DFT results

According to r2SCAN meta-GGA, Y<sub>2</sub>CoIrAl (space group Imm2) has an unscreened free-carrier plasma energy ħω_p of 3.38 eV, a lowest principal unscreened plasma frequency of 2.69 eV, an energy of the lowest plasmon mode of 13.96 eV, a solar energy absorption of an opaque layer of 44 %, a light transmittance τ<sub>v</sub> of a 10 nm layer of 26 % and a spectral width of the hyperbolic regime of 0.00 eV.